Simulation summary

compound, case, theory, remark, result
amorphous Al2O3 with 7.2 OH per nm², "reaction C3H7O* + H* → iPrOH at a full inhibitor layer of isopropanol (bound by iPrOH + OH* → C3H7O* + H2O; 3.6 per nm²), 1.11 nm² cell", transition-state theory on optB88-vdW//r2SCAN+rVV10, r2SCAN+rVV10 missed its lab check on layers' densities and losses; one patch of a glass that a learned potential made; the slab has a lower form, "forward Arrhenius activation energy at 250 °C 0.75 eV; log10 of the forward rate constant in s⁻¹ at 250 °C 5.4; log10 of the reverse rate constant in s⁻¹ at 250 °C 9.3; Arrhenius-form activation energy for release of the gaseous product from the surface at 250 °C 1.11 eV; 250 °C desorption rate constant of the gaseous product, as log10(k/s⁻¹) 6.9"
OH-terminated amorphous HfO₂ (6.7 OH nm⁻²), "reaction C2H5O* + H* → EtOH at a full inhibitor layer of ethanol (bound by EtOH + OH* → C2H5O* + H2O; 5.9 per nm²), surface cell area 1.19 nm²", transition-state theory on r2SCAN+rVV10, this method missed its lab check on layers' densities and losses; one patch of a glass that a learned potential made, "forward Arrhenius activation energy at 250 °C 0.48 eV; log10 A_fwd (pre-exponential in s⁻¹, T = 250 °C) 13.7; log10 of the forward rate constant in s⁻¹ at 250 °C 9.0; log10 of the reverse rate constant in s⁻¹ at 250 °C 10.3; Arrhenius-form activation energy for release of the gaseous product from the surface at 250 °C 0.83 eV; log₁₀ of the Arrhenius prefactor for desorption of the gaseous reaction product, in s⁻¹, at 250 °C 17.3"
a-Si₃N₄ with 4.3 NH₂/nm² and 4.3 NH/nm², "reaction C5HF6O2* + H* → Hhfac at a full inhibitor layer of hexafluoroacetylacetone (enol) (bound by Hhfac + NH2* → C5HO2F6* + NH3; 1.7 per nm²), surface cell area 1.16 nm²", transition-state theory on optB88-vdW//r2SCAN+rVV10, r2SCAN+rVV10 missed its lab check on layers' densities and losses; its edge-sharing tetrahedra may be unusually reactive; one patch of a glass that a learned potential made; the slab has a lower form, "forward Arrhenius activation energy at 250 °C 3.59 eV; log10 of the forward rate constant in s⁻¹ at 250 °C -21.3; log10 of the reverse rate constant in s⁻¹ at 250 °C 8.9; Arrhenius-form activation energy for release of the gaseous product from the surface at 250 °C 0.85 eV; 250 °C desorption rate constant of the gaseous product, as log10(k/s⁻¹) 9.3"
OH-terminated amorphous SiO₂ (4.1 OH nm⁻²), "reaction C8H11O2Si* + H* → C6H6 + C2H6O2Si* at a full inhibitor layer of trimethoxy(phenyl)silane (bound by SiPh(OMe)3 + H* → SiC8H11O2* + CH4O; 2.1 per nm²), surface cell area 1.45 nm²", transition-state theory on ωB97M-V//r2SCAN+rVV10, r2SCAN+rVV10 missed its lab check on layers' densities and losses; one patch of a glass that a learned potential made; the slab has a lower form, "forward Arrhenius activation energy at 250 °C 1.81 eV; log10 of the forward rate constant in s⁻¹ at 250 °C -5.0; log10 of the reverse rate constant in s⁻¹ at 250 °C -15.3; Arrhenius-form activation energy for release of the gaseous product from the surface at 250 °C 0.40 eV; 250 °C desorption rate constant of the gaseous product, as log10(k/s⁻¹) 11.0"